{"formula": "Mo-doped MgZnO2 (Pmc2₁), 12.5% Mo_Zn, 2.6×10²¹ cm⁻³", "case": "ordered alloy, periodic neutral dopants, undoped r2SCAN lattice, site symmetry m, no SOC", "xc": "HSE06 on r²SCAN geometries", "remark": "not checked against measurements; the host is distorted throughout the cell; another form is close in energy, and other methods may prefer it; the valence band edge is ill-defined", "band center of the lowest majority-spin Mo d-derived CB state above the valence-band maximum [eV]": 4.99, "lower band edge of the lowest majority-channel Mo d resonance in the conduction band with respect to the VBM [eV]": 4.86, "upper edge of the lowest majority-spin Mo d band in the conduction band, above the VBM [eV]": 5.07, "occupation of the lowest conduction-band Mo d level in the majority spin channel [%]": 0.0, "share on Mo of the lowest majority-spin Mo d level in the conduction band [%]": 71}